- Ga6As5Sb (P3m1, #156): PET-MAD-S 1.6 (machine-learned potential) lowest optical phonon frequency at Γ (imaginary shown as negative) 35.79 cm-1, directionally averaged lattice thermal conductivity κ_L at 300 K 21.84 W/m·K, κ_L perpendicular to c at 300 K 25.32 W/m·K, phonon thermal conductivity along the c-axis at 300 K 14.88 W/m·K, isotopically pure lattice thermal conductivity κ_pure at 300 K, averaged over x, y and z 22.30 W/m·K
- CuNb2Sb3 (P-4m2, #115), +0.75% uniaxial strain along [001]: PET-MAD-S 1.6 (machine-learned potential) lowest optical phonon frequency at Γ (imaginary shown as negative) 87.40 cm-1
- KLi2SbS4 (I-42m): SevenNet-0 (machine-learned potential) lowest optical phonon frequency at Γ (imaginary shown as negative) 73.63 cm-1
- FeMn3B2 (Fmm2, #42), -1% biaxial strain in the (001) plane: GGA-PBEsol lowest optical phonon frequency at Γ (imaginary shown as negative) 263.2 cm-1
- MgSbO2F (P2_1/m, #11), +2% uniaxial strain along [001], other dimensions held: r2SCAN+rVV10 lowest optical phonon frequency at Γ (imaginary shown as negative) 86.40 cm-1
- Al2B3As3Sb2 (Imm2, #44), at 4 GPa: r²SCAN lowest optical phonon frequency at Γ (imaginary shown as negative) 57.97 cm-1
- ZrTe2S6 (C2/m, #12), -3% biaxial strain in the (001) plane, other dimensions held: PET-OMat-S+D3(BJ) (machine-learned potential) lowest optical phonon frequency at Γ (imaginary shown as negative) 51.11 cm-1
- CaZnCu (P4/nmm, #129): GGA-PBEsol lowest optical phonon frequency at Γ (imaginary shown as negative) 84.50 cm-1, phonon contribution to the basal-plane electrical resistivity at 300 K 10.24 micro-ohm cm, ρ_ph(300 K) along c 30.71 micro-ohm cm, total EPC strength λ 0.348, mean free path of electrons at 300 K 9.401 nm